Simulation summary

ruthenium solute at the Σ3[1-10](111) symmetrical tilt grain boundary in body-centered cubic molybdenum, solute coverage of one atom per 0.69 nm² | DFT-PBEsol (remark: only its sign in r2SCAN was checked against measurements) | change in Griffith work of interfacial separation per solute atom (Rice-Wang, negative if embrittling), solute at the energetically preferred site on either fracture surface 0.36 eV